Calculations on gaseous FeH(CO) (name: carbonylhydridoiron) with ωB97M-V//ωB97X-D3(BJ) yield a spin multiplicity of the ground state of 4.

With ωB97M-V//ωB97X-D3(BJ), we obtain for gaseous Mo(PhEt)(CO)2⁺ (cation of: dicarbonyl(ethylbenzene)molybdenum) a spin multiplicity of the ground state of 2.

Calculations on gaseous Rh(PF3)4⁺ (cation of: tetrakis(trifluorophosphine)rhodium) with ωB97M-V//ωB97X-D3(BJ) yield a spin multiplicity of the ground state of 1.

Calculations on gaseous V(NMe2)⁻ (anion of: (dimethylamido)vanadium) with ωB97M-V//ωB97X-D3(BJ) yield a spin multiplicity of the ground state of 4.

With ωB97M-V//ωB97X-D3(BJ), we obtain for gaseous NiOI (name: iodooxonickel) a spin multiplicity of the ground state of 4.

Calculations on gaseous ZrEt⁻ (anion of: ethylzirconium) with ωB97M-V//ωB97X-D3(BJ) yield a spin multiplicity of the ground state of 3.

Calculations on gaseous RuH(PF3)2⁻ (anion of: hydridobis(trifluorophosphine)ruthenium) with ωB97M-V//ωB97X-D3(BJ) yield a spin multiplicity of the ground state of 1.

Calculations on gaseous Mo(OC6H5)Cl4 with ωB97M-V//ωB97X-D3(BJ) yield a ground-state spin multiplicity of 2.

Calculations on gaseous Mo(iPrCp)2⁻ (anion of: bis(isopropylcyclopentadienyl)molybdenum) with ωB97M-V//ωB97X-D3(BJ) yield a spin multiplicity of the ground state of 2.

With ωB97M-V//ωB97X-D3(BJ), we obtain for gaseous In(MeCp)Me⁺ (cation of: methyl(methylcyclopentadienyl)indium) a spin multiplicity of the ground state of 1.

With ωB97M-V//ωB97X-D3(BJ), we obtain for gaseous AlMe(acac)⁻ (anion of: (acetylacetonato)(methyl)aluminium) (remark: a ground state's spin is unsure) a spin multiplicity of the ground state of 3.

Calculations on gaseous MoCl2(CO)2 (name: dicarbonyldichloromolybdenum) with ωB97M-V//ωB97X-D3(BJ) yield a spin multiplicity of the ground state of 3.

With ωB97M-V//PBE0-D3(BJ), we obtain for gaseous ReCl3 (remark: a ground state's spin is unsure) a ground-state spin multiplicity of 5.

Calculations on gaseous TaF2⁻ (anion of: tantalum difluoride) with ωB97M-V//ωB97X-D3(BJ) (remark: a ground state's spin is unsure) yield a spin multiplicity of the ground state of 3.

With ωB97M-V//ωB97X-D3(BJ), we obtain for gaseous Sn(NH2)⁻ (anion of: amidotin) a spin multiplicity of the ground state of 3.

With ωB97M-V//ωB97X-D3(BJ), we obtain for gaseous GeCl2Br⁺ (cation of: bromodichlorogermyl radical) a spin multiplicity of the ground state of 1.